Computed values

DFT-HSE06 predicts that a MoTa₈(100) slab (space group I4/mmm) (14.7 Å film) has a workfunction of 3.7 eV.

PET-OMat-S (machine-learned potential) predicts that Fe substituting for Sn in Ti2Sn (space group P63/mmc) (1 in 12) has a substitutional energy of 0.5 eV.

DFT-HSE06 predicts that a Co₂ZrY₂(100) slab (space group Immm) (7.5 Å film) (remark: doubtful: it includes the strain energy of another functional's geometry) has an E_surf of 1.3 J m⁻².

MS-B86bl gives Be₁₃AsTe₁₂ (space group P1) (far pair) (remark: doubtful: it includes the strain energy of another functional's geometry) a defect–defect interaction energy (negative if attractive) of 0.033 eV.

DFT-HSE06 gives Ga₃P₂As (space group C2/m) a calculated widest gap in the density of states around EF of 1.204 eV and a calculated highest occupied to lowest unoccupied eigenvalue gap of 1.204 eV.

DFT-r2SCAN predicts that substitutional Mg on the Al site (Mg_Al) (3-fold site) in Al₅InSr₄Ba (space group P6̄m2) (1 in 20) has an a-axis length of 5.966 Å, a unit cell dimension c of 10.91 Å, a ⟨dNN⟩ (dopant site, 3-fold coordination) of 2.809 Å and a change in cell volume per atom of 1.217 %.

DFT-HSE06 predicts that Mo4W5Ir3Pt3Al9 (space group P1) has an E_f of -0.2 eV per atom.

DFT-PBEsol gives the (11-20) surface of Ag3Al (space group R-3m) (5.8 Å film) a workfunction of 4.2 eV.

rMS-RPBEl predicts that a Pd₂Pt₄V(001) slab (space group C2/m) (12.2 Å film) has a workfunction of 5.1 eV.

DFT-r2SCAN gives AlIn₃N₂P₂ (space group Cm) a N(E) within ~0.4 eV of EF of 0.061 states/eV per atom.

r²SCAN+rVV10 predicts that substitutional Cr on the vanadium site (Cr_V) (6-fold site) in Mo₃V₃B₄ (space group C2) (1 in 9) has a N(E) within ~0.4 eV of EF of 0.444 states/eV per atom.

r²SCAN+rVV10 predicts that the (100) surface of TlSe-type InGaTe2 (space group I4/mcm) (4.1 Å film) has an IP of 5.2 eV.

DFT-HSE06 predicts that a neutral S-on-Se antisite defect (S_Se) (site 3 of 3) in ZnCd₇S₅Se₃ (space group P3m1) (48-atom cell) has a calculated widest gap in the density of states around EF of 1.645 eV and a calculated highest occupied to lowest unoccupied eigenvalue gap of 1.645 eV.

DFT (LDA) gives L12 TiPt3 (space group Pm-3m) (remark: doubtful: the average over energy may be far from the value at the Fermi level itself, and can even change the other way) a N(E) within ~0.4 eV of EF of 0.786 states/eV per atom.

DFT-r2SCAN predicts that a two-dimensional crystal of V₂TiHfSe₈ (space group C2/m) (1 layer) has a N(E) within ~0.2 eV of EF of 0.275 states/eV per atom, a spin polarization P close to the Fermi level of 63.79 % and a largest atomic spin magnetic moment of 1.409 μ_B.

DFT-r2SCAN gives substitutional Al on the Sn site (Al_Sn) in Sn₂Pd₆P (space group P31m) (1 in 12) a N(E) within ~0.4 eV of EF of 0.239 states/eV per atom.

SevenNet-l3i5 (machine-learned potential) gives GaCu₂Mn (space group Fm3̄m) an elastic constant C11 of 110.7 GPa, an elastic constant C12 of 114.2 GPa and an elastic constant C44 of 56.32 GPa.

DFT-r2SCAN predicts that substitutional Ag on the Mo site (Ag_Mo) in MoTiNb₂C₄ (space group I4̄m2) (1 in 4) has a substitutional energy of 4.8 eV.

MACE-MPA-0 (machine-learned potential) gives a neutral Sc-on-Hf antisite defect (Sc_Hf) (8-fold site) in NbHf₂ScO₈ (space group I4̄) (24-atom cell, from the pure elements) a defect formation energy of 2.3 eV.

DFT-r2SCAN predicts that the (100) surface of UMn4P2 (space group P42/mnm) (10.4 Å film) (remark: doubtful) has a calculated E_gap of 0.0 eV.

N12-SX gives V substituting for W in a sheet of Ag2WSe4 (1 in 4) (remark: doubtful) a cell spin magnetic moment of 1 μ_B.

DFT-HSE06 predicts that a neutral vacancy on the Y sublattice (V_Y) in a sheet of InYI₆ (32-atom cell) has a conduction band minimum below the vacuum level of 5.4 eV.

DFT-r2SCAN gives a (101̄0) slab of CrGe (about 12 Å thick, with Ga for the outermost Ge) a N(E) within ~0.2 eV of EF of 0.676 states/eV per atom.

PBEsol+DMFT gives a neutral Mg-on-Ru antisite defect (Mg_Ru) in RuMgCa₂O₆ (space group C2/m) (40-atom cell) a maximum PM-phase persistent d-shell moment of 0.550 μ_B and a maximum instantaneous local moment of a d shell of 1.744 μ_B.